Relaxed structures from a DFT study of Ni on In's site at the In core of the 90° Shockley partial in InP (F-43m)

They can include metastable forms and reference structures, such as a clean host or a free molecule. Learned potentials proposed many of the starting structures, and made any amorphous part.

The defect in the dipole's cell (In287NiP288, charge +2, net moment 1 μB), relaxed in r2SCAN:
576
Lattice="20.4103 -20.5032 0.021 22.9027 20.5032 -0.0398 0 0 16.707" pbc="T T T"
P 11.418 -10.678 0.019
P 25.882 -10.657 0.004
In 21.091 -9.823 0.004
In 28.284 -9.818 0.004
P 21.135 -7.263 0.003
P 28.306 -7.265 0.006
In 16.326 -6.395 0.002
In 23.545 -6.399 0.002
In 30.704 -6.422 0.025
In 8.995 -6.335 0.004
P 30.783 -3.857 0.009
P 37.702 -3.923 -0.001
P 16.451 -3.835 0.001
P 23.685 -3.838 -0.003
In 18.901 -2.994 0.002
In 26.092 -2.96 -0.008
P 3.546 -0.46 0.019
P 19.246 -0.449 0.023
In 21.68 0.437 -0.007
In 8.544 0.496 0.021
P 36.887 2.935 -0.008
P 22.033 2.981 -0.006
In 17.287 3.842 -0.009
In 24.46 3.861 -0.011
P 17.393 6.395 0.004
P 24.587 6.418 -0.006
P 31.879 6.354 0.037
In 34.306 7.24 -0.009
In 19.794 7.254 -0.005
In 27.012 7.267 -0.001
P 12.656 9.814 -0.011
P 19.827 9.81 0.003
P 27.061 9.833 -0.008
In 15.052 10.642 0.033
In 22.225 10.678 -0.01
In 29.483 10.695 0.004
P 22.184 13.24 -0.017
P 29.478 13.271 -0.02
In 17.4 14.033 -0.004
In 24.589 14.092 -0.026
In 19.65 17.496 -0.033
In 31.86 3.774 0.11
P 15.013 13.188 0.089
In 14.167 0.608 0.156
In 33.188 -3.082 0.289
P 33.938 -0.611 0.901
P 36.013 -0.626 1.741
Ni 11.752 0.61 1.705
P 12.72 -3.721 1.993
P 30.038 -0.496 2.003
In 4.775 0.435 2.048
In 25.344 0.444 1.991
In 40.872 0.448 2.038
P 11.474 2.829 1.983
In 6.8 3.895 2.023
In 9.09 7.281 2.048
In 23.24 17.508 2.044
P 22.878 20.059 2.042
P 17.643 -17.508 2.087
In 20.052 -16.647 2.092
P 19.921 -14.094 2.093
P 27.108 -14.068 2.081
In 15.031 -13.272 2.097
In 22.324 -13.238 2.091
P 15.037 -10.69 2.094
P 22.29 -10.683 2.089
P 29.459 -10.684 2.088
In 31.863 -9.884 2.09
In 10.212 -9.783 2.109
In 17.463 -9.827 2.096
In 24.688 -9.819 2.091
P 31.847 -7.35 2.095
P 17.514 -7.258 2.099
P 24.722 -7.266 2.087
P 10.23 -7.192 2.096
In 19.942 -6.409 2.093
In 27.121 -6.42 2.087
In 12.661 -6.31 2.055
P 27.223 -3.863 2.076
P 5.237 -3.832 2.094
P 20.083 -3.847 2.096
In 36.519 -3.139 2.102
In 7.667 -2.988 2.109
In 15.22 -2.958 2.065
In 22.509 -2.974 2.08
In 29.619 -3.037 2.093
P 7.273 -0.43 2.051
P 15.552 -0.41 2.084
P 22.89 -0.429 2.057
In 18.032 0.426 2.083
P 4.438 2.981 2.068
P 18.429 2.964 2.08
P 25.683 2.989 2.061
In 35.547 3.714 2.078
In 20.844 3.84 2.077
In 28.145 3.819 2.071
In 13.737 3.948 2.074
P 35.509 6.312 2.067
P 20.975 6.397 2.084
P 28.231 6.387 2.08
P 13.821 6.474 2.085
In 30.668 7.229 2.128
In 16.233 7.258 2.095
In 23.383 7.269 2.081
P 16.242 9.803 2.115
P 23.429 9.83 2.08
P 30.702 9.813 2.093
In 18.635 10.66 2.093
In 25.842 10.686 2.077
P 18.591 13.213 2.093
P 25.817 13.251 2.066
In 20.977 14.084 2.074
In 28.233 14.105 2.068
P 20.852 16.642 2.055
In 34.229 -6.53 2.224
P 33.031 2.882 2.249
P 34.169 -3.994 2.412
In 32.344 0.415 2.646
P 11.867 -0.242 3.824
In 28.81 0.427 4.035
In 37.099 0.427 3.991
In 10.414 3.875 4.032
In 11.558 -2.82 4.101
P 3.618 -0.445 4.149
P 26.419 -0.439 4.125
P 39.586 -0.436 4.055
In 1.184 0.434 4.143
In 21.684 0.434 4.148
P 14.877 3.006 4.145
P 36.86 2.97 4.147
In 24.469 3.848 4.148
In 39.3 3.837 4.128
P 10.274 6.422 4.128
P 24.461 16.651 4.136
In 19.65 17.526 4.131
P 21.257 -17.521 4.176
In 23.649 -16.654 4.176
P 16.282 -14.107 4.179
P 23.518 -14.105 4.179
In 18.701 -13.247 4.179
In 25.905 -13.241 4.172
P 11.42 -10.689 4.191
P 18.679 -10.687 4.177
P 25.861 -10.695 4.177
In 28.257 -9.865 4.174
In 13.834 -9.782 4.175
In 21.092 -9.831 4.177
P 21.139 -7.273 4.175
P 28.251 -7.327 4.178
P 13.864 -7.193 4.158
In 30.662 -6.584 4.189
In 16.31 -6.365 4.179
In 23.544 -6.404 4.173
In 9.023 -6.296 4.189
P 30.639 -4.063 4.167
P 37.714 -3.9 4.202
P 16.41 -3.794 4.183
P 23.678 -3.848 4.165
P 9.046 -3.684 4.181
In 3.962 -3.001 4.174
In 18.878 -2.973 4.174
In 26.083 -2.987 4.16
P 19.215 -0.425 4.181
In 14.423 0.478 4.182
In 7.94 0.65 4.186
P 29.343 2.945 4.18
P 22.04 2.979 4.155
P 7.97 3.135 4.167
In 17.289 3.84 4.174
P 31.874 6.346 4.24
P 17.393 6.394 4.185
P 24.595 6.41 4.161
In 34.307 7.225 4.162
In 12.649 7.306 4.171
In 19.794 7.252 4.174
In 27.018 7.268 4.163
P 12.641 9.838 4.177
P 19.827 9.807 4.177
P 27.07 9.838 4.162
In 15.054 10.621 4.211
In 22.224 10.677 4.169
In 29.493 10.708 4.174
P 22.184 13.237 4.161
P 29.5 13.293 4.155
In 17.4 14.048 4.186
In 24.587 14.091 4.153
In 31.843 3.766 4.331
P 15.031 13.159 4.264
In 32.924 -3.118 4.491
P 32.242 -0.629 5.129
P 30.159 -0.627 5.948
P 36.133 -0.498 6.136
In 40.848 0.435 6.142
In 11.354 0.645 6.104
P 20.091 -3.845 6.248
P 12.716 -3.697 6.241
In 29.579 -3.122 6.239
In 7.648 -3 6.249
P 22.884 -0.431 6.23
In 25.307 0.457 6.231
P 4.421 2.984 6.248
P 25.662 2.999 6.246
P 11.451 3.138 6.244
In 20.87 3.842 6.247
In 28.108 3.848 6.239
In 9.086 7.273 6.218
P 25.81 13.243 6.241
In 20.984 14.1 6.246
In 28.225 14.092 6.24
P 20.852 16.659 6.223
In 23.242 17.522 6.222
P 22.893 20.075 6.183
P 17.621 -17.517 6.258
In 20.037 -16.66 6.262
P 19.912 -14.104 6.269
P 27.099 -14.056 6.272
In 15.075 -13.23 6.269
In 22.316 -13.247 6.269
P 15.056 -10.662 6.257
P 22.281 -10.691 6.269
P 29.46 -10.686 6.259
In 31.858 -9.862 6.292
In 10.216 -9.79 6.28
In 17.481 -9.815 6.263
In 24.678 -9.826 6.263
P 17.527 -7.252 6.253
P 24.707 -7.274 6.266
P 31.848 -7.325 6.301
P 10.231 -7.198 6.277
In 19.952 -6.403 6.259
In 27.108 -6.444 6.267
In 12.662 -6.303 6.251
P 27.184 -3.891 6.263
P 5.222 -3.845 6.261
In 22.515 -2.975 6.252
In 36.515 -3.046 6.275
In 15.224 -2.905 6.291
P 7.167 -0.446 6.295
In 4.713 0.436 6.264
In 18.02 0.441 6.281
P 18.457 2.976 6.256
In 35.643 3.839 6.278
In 6.775 3.913 6.286
In 13.871 3.937 6.269
P 20.989 6.401 6.258
P 28.22 6.408 6.259
P 35.559 6.399 6.252
P 13.839 6.47 6.253
In 16.245 7.276 6.278
In 23.395 7.266 6.25
In 30.655 7.252 6.305
P 16.249 9.817 6.301
P 23.433 9.828 6.255
P 30.698 9.828 6.268
In 18.645 10.662 6.266
In 25.845 10.678 6.251
P 18.604 13.211 6.265
In 34.242 -6.52 6.368
P 15.523 -0.35 6.351
P 33.219 2.94 6.43
P 34.196 -3.977 6.485
In 33.847 0.464 6.818
P 10.552 -0.504 8.178
In 29.095 0.436 8.19
In 37.378 0.404 8.168
In 13.841 -9.805 8.348
In 28.282 -9.813 8.342
P 13.888 -7.228 8.317
In 16.329 -6.394 8.343
P 16.467 -3.834 8.329
P 23.681 -3.832 8.347
In 11.301 -2.995 8.286
In 18.916 -2.982 8.342
In 26.09 -2.957 8.343
P 19.302 -0.442 8.307
P 26.596 -0.425 8.254
P 39.776 -0.447 8.279
In 1.168 0.43 8.333
In 21.719 0.442 8.313
P 36.891 2.936 8.345
P 22.051 2.988 8.338
P 29.374 2.975 8.309
In 39.308 3.85 8.324
In 24.472 3.863 8.337
P 24.59 6.418 8.345
P 10.263 6.492 8.325
In 34.304 7.238 8.345
In 12.668 7.291 8.348
P 12.655 9.823 8.347
P 27.051 9.822 8.346
In 22.244 10.699 8.344
P 29.443 13.236 8.338
P 22.194 13.258 8.337
In 24.598 14.105 8.332
P 24.475 16.665 8.312
In 19.655 17.5 8.32
P 21.245 -17.523 8.35
In 23.634 -16.654 8.359
P 16.288 -14.094 8.362
P 23.524 -14.099 8.355
In 18.708 -13.238 8.362
In 25.901 -13.196 8.353
P 11.418 -10.679 8.374
P 18.678 -10.675 8.358
P 25.88 -10.65 8.351
In 21.092 -9.821 8.358
P 21.134 -7.259 8.356
P 28.306 -7.26 8.354
In 8.954 -6.402 8.37
In 23.544 -6.394 8.354
In 30.704 -6.419 8.377
P 30.783 -3.854 8.362
P 37.707 -3.918 8.352
P 8.867 -3.837 8.37
In 3.983 -2.991 8.362
P 3.624 -0.437 8.386
In 8.21 0.489 8.437
P 7.953 3.029 8.352
P 15.015 3.12 8.359
In 17.391 3.92 8.358
In 10.301 3.967 8.358
P 31.878 6.352 8.39
P 17.444 6.458 8.362
In 19.838 7.294 8.351
In 27.012 7.259 8.351
P 19.847 9.843 8.357
In 15.053 10.65 8.39
In 29.471 10.669 8.359
P 15.015 13.195 8.444
In 17.404 14.038 8.35
In 14.534 0.614 8.546
In 31.857 3.772 8.463
In 33.189 -3.081 8.642
P 33.938 -0.609 9.255
In 12.074 0.619 9.879
P 36.014 -0.623 10.093
P 12.768 -3.751 10.302
In 25.343 0.446 10.346
P 17.649 -17.507 10.441
In 20.06 -16.648 10.448
P 19.926 -14.095 10.446
P 27.089 -14.047 10.432
In 15.032 -13.27 10.449
In 22.33 -13.24 10.448
P 15.037 -10.687 10.444
P 22.292 -10.683 10.443
P 29.45 -10.649 10.438
In 31.862 -9.872 10.447
In 17.463 -9.822 10.447
In 24.689 -9.817 10.445
P 17.511 -7.251 10.448
P 24.72 -7.262 10.441
P 31.849 -7.339 10.449
In 19.939 -6.4 10.445
In 27.12 -6.419 10.439
In 12.679 -6.332 10.39
P 27.219 -3.86 10.429
P 20.081 -3.836 10.446
In 22.509 -2.965 10.433
In 29.616 -3.034 10.446
In 15.286 -2.936 10.41
P 30.029 -0.492 10.357
P 15.893 -0.442 10.448
P 22.889 -0.419 10.41
In 18.265 0.433 10.447
In 40.896 0.45 10.388
P 4.401 2.976 10.427
P 18.506 2.987 10.441
P 25.684 2.991 10.418
P 11.439 3.055 10.404
In 35.547 3.715 10.431
In 28.145 3.819 10.426
In 6.747 3.917 10.419
In 20.898 3.861 10.438
In 13.8 3.97 10.415
P 35.509 6.312 10.421
P 21.004 6.416 10.439
P 28.232 6.387 10.435
P 13.849 6.497 10.445
In 9.059 7.324 10.402
In 23.405 7.283 10.437
P 23.439 9.842 10.435
P 30.703 9.81 10.448
In 18.647 10.676 10.448
In 25.85 10.694 10.434
P 18.598 13.227 10.448
P 25.819 13.258 10.424
In 20.986 14.095 10.43
In 28.234 14.115 10.43
P 20.86 16.652 10.41
In 23.248 17.517 10.403
P 22.913 20.07 10.394
In 10.214 -9.785 10.469
P 10.236 -7.196 10.455
P 5.239 -3.823 10.459
In 36.521 -3.135 10.455
In 7.658 -2.934 10.49
In 4.814 0.437 10.491
In 30.669 7.227 10.484
In 16.256 7.285 10.451
P 16.254 9.826 10.472
In 34.232 -6.525 10.579
P 7.27 -0.386 10.613
P 33.029 2.883 10.602
P 34.171 -3.989 10.766
In 32.339 0.416 10.997
P 12.361 -0.46 12.192
In 37.102 0.43 12.34
In 11.637 -2.914 12.446
P 39.591 -0.432 12.398
In 28.803 0.427 12.393
P 21.253 -17.52 12.54
In 23.648 -16.658 12.55
P 16.283 -14.102 12.532
P 23.521 -14.106 12.539
In 18.704 -13.244 12.531
In 25.907 -13.238 12.541
P 11.422 -10.69 12.549
P 18.679 -10.683 12.531
P 25.859 -10.691 12.535
In 28.253 -9.858 12.537
In 13.836 -9.782 12.528
In 21.093 -9.828 12.531
P 21.135 -7.268 12.528
P 28.25 -7.32 12.534
P 13.865 -7.196 12.512
In 30.661 -6.58 12.544
In 16.311 -6.368 12.537
In 23.542 -6.401 12.528
In 9.034 -6.26 12.541
P 30.638 -4.059 12.52
P 16.424 -3.799 12.547
P 23.672 -3.843 12.522
P 9.073 -3.649 12.543
In 3.964 -2.989 12.54
In 18.89 -2.965 12.534
In 26.08 -2.985 12.516
P 26.409 -0.436 12.486
In 1.194 0.436 12.52
In 14.733 0.403 12.536
In 21.736 0.438 12.541
P 29.341 2.945 12.537
P 14.926 2.976 12.474
P 22.059 2.986 12.529
P 36.862 2.972 12.499
P 7.892 3.09 12.501
In 17.311 3.846 12.512
In 39.304 3.84 12.481
In 24.483 3.854 12.513
In 10.253 3.988 12.472
P 17.411 6.4 12.534
P 24.603 6.417 12.521
P 10.26 6.516 12.479
In 34.307 7.225 12.517
In 12.657 7.322 12.522
In 19.807 7.259 12.525
In 27.025 7.274 12.52
P 19.834 9.814 12.531
P 27.077 9.845 12.518
P 12.646 9.854 12.53
In 22.23 10.683 12.524
In 29.5 10.719 12.527
P 22.188 13.241 12.517
P 29.515 13.304 12.509
In 17.404 14.053 12.542
In 24.591 14.096 12.511
P 24.464 16.655 12.495
In 19.652 17.53 12.485
P 37.716 -3.895 12.556
P 3.622 -0.437 12.562
P 19.289 -0.426 12.607
P 31.874 6.346 12.597
In 15.059 10.631 12.567
P 15.035 13.168 12.62
In 8.419 0.581 12.739
In 31.842 3.766 12.686
In 32.924 -3.115 12.844
P 32.24 -0.628 13.481
In 10.939 0.632 13.96
P 30.159 -0.627 14.302
P 36.132 -0.497 14.485
In 40.833 0.436 14.494
P 11.424 3.085 14.517
In 13.8 3.906 14.538
P 22.868 20.07 14.536
P 17.617 -17.515 14.615
In 20.035 -16.657 14.621
P 19.911 -14.101 14.624
P 27.102 -14.062 14.638
In 15.075 -13.225 14.623
In 22.318 -13.246 14.625
P 15.054 -10.657 14.616
P 22.281 -10.69 14.623
P 29.459 -10.674 14.625
In 31.858 -9.858 14.646
In 10.216 -9.783 14.634
In 17.48 -9.813 14.619
In 24.679 -9.827 14.622
P 17.523 -7.251 14.615
P 24.707 -7.275 14.62
P 10.237 -7.191 14.624
In 19.949 -6.403 14.618
In 27.108 -6.445 14.625
In 12.672 -6.318 14.621
P 27.184 -3.892 14.617
P 5.241 -3.839 14.613
P 20.088 -3.845 14.615
P 12.74 -3.732 14.624
In 29.578 -3.122 14.594
In 22.513 -2.977 14.615
In 36.514 -3.044 14.628
In 7.651 -2.922 14.615
In 15.225 -2.92 14.648
P 22.891 -0.433 14.633
In 25.313 0.457 14.606
P 4.425 2.981 14.621
P 18.44 2.969 14.616
P 25.665 3 14.612
In 20.857 3.838 14.61
In 35.643 3.839 14.63
In 6.789 3.898 14.615
In 28.111 3.85 14.599
P 13.838 6.448 14.589
P 20.983 6.397 14.615
P 28.222 6.411 14.617
P 35.56 6.399 14.606
In 9.081 7.286 14.596
In 16.236 7.263 14.619
In 23.391 7.265 14.608
P 23.434 9.826 14.61
P 30.7 9.833 14.622
In 18.641 10.655 14.619
In 25.847 10.681 14.606
P 18.601 13.205 14.62
P 25.819 13.246 14.596
In 20.98 14.095 14.601
In 28.235 14.104 14.592
P 20.847 16.655 14.578
In 23.235 17.519 14.578
P 31.848 -7.322 14.655
In 34.242 -6.518 14.722
In 4.754 0.435 14.681
In 18.025 0.434 14.685
In 30.656 7.257 14.661
P 16.247 9.807 14.653
P 34.195 -3.975 14.838
P 7.163 -0.41 14.753
P 15.521 -0.369 14.815
P 33.22 2.94 14.783
In 33.846 0.464 15.17
P 11.158 -0.233 16.467
In 29.104 0.436 16.546
In 37.371 0.403 16.521
In 11.384 -2.828 16.649
P 39.765 -0.45 16.631
P 26.609 -0.43 16.617
P 21.247 -17.517 16.71
In 23.641 -16.65 16.713
P 16.286 -14.094 16.716
P 23.525 -14.096 16.714
In 18.705 -13.237 16.715
In 25.908 -13.205 16.711
P 18.676 -10.676 16.712
In 13.84 -9.801 16.711
P 13.884 -7.224 16.698
P 8.949 -3.749 16.703
In 3.977 -3.002 16.701
In 1.117 0.433 16.692
P 8.002 3.008 16.68
P 29.378 2.975 16.664
P 14.858 3.068 16.685
In 10.366 3.908 16.673
In 39.302 3.851 16.678
P 10.282 6.447 16.675
In 12.669 7.281 16.68
P 24.468 16.652 16.664
